Calculated properties

At the GGA-PBEsol level, a (100)-oriented V₇Ge surface (I4/mmm) (10.5 Å film) shows a surface formation energy of 2.56 J/m2.

At the r²SCAN+rVV10 level, a (010)-oriented MnBiO₄ surface (Cmmm) (10.1 Å film) (remark: doubtful: it includes the strain energy of another functional's geometry) shows a surface formation energy of 0.91 J/m2.

According to r²SCAN, a (110)-oriented Sc₃RhNi₂ surface (P4/mmm) (6.6 Å film) has a surface formation energy of 1.57 J/m2.

At the GGA-PBEsol level, a (100)-oriented BaMgAg surface (I4/mmm) (9.4 Å film) shows a surface formation energy of 0.56 J/m2.

According to r²SCAN+D3(BJ)-ATM, a (11-20)-oriented MgZn₂O₃ surface (P-3m1) (9.0 Å film) has a surface formation energy of 2.13 J/m2.

According to HSE, a (001)-oriented PdCu₂ surface (I4/mmm) (8.9 Å film) (remark: doubtful: it includes the strain energy of another functional's geometry) has a surface formation energy of 1.46 J/m2.

According to r²SCAN+SOC, a (100)-oriented MgHg₂Te₃ surface (Cmc2₁) (13.7 Å film) (remark: doubtful: it includes the strain energy of another functional's geometry) has a surface formation energy of 0.12 J/m2.

According to HSE, a (110)-oriented Ti₄FePd₃ surface (P4/mmm) (8.0 Å film) (remark: doubtful: it includes the strain energy of another functional's geometry) has a surface formation energy of 1.94 J/m2.